Computed values

amorphous SiO2 with 4.1 OH per nm², band of the rock of CH3 bonded to C (mixed with the rock of CH3 bonded to N; rock of CH2 bonded to C and N; the higher in wavenumber of 2 such; one mode per cell) at the reacting site after the step O-H* + (O)2Hf(NEtMe)2* → (O)3Hf(NEtMe)* + HNEtMe (earlier: Hf(NEtMe)4 binds at O-H and loses NEtMe as HNEtMe, then the grafted group loses NEtMe as HNEtMe to another O-H), 1.5 nm² cell; GGA-PBEsol (remark: not checked against measurements; one small patch, and a learned potential made the glass; the product may have lower forms); I_IR per cell (E ⊥ surface): 13 km/mol